DFT results

Q: What does r2SCAN+U give for cubic perovskite strontium chromite?
A: The max. atomic moment is 1.72 μ_B, the saturation magnetisation μ_0M_s is 0.00 T, the magnitude of the spin polarization at the Fermi level is 0.00 % and the energy gain of the FM state over the most stable alternative spin configuration is -44 meV per magnetic atom.
Measurements on SrCrO3 (tetragonal perovskite, P4/mmm) find an ordered moment of 0.8 μB (for Cr, minority tetragonal phase).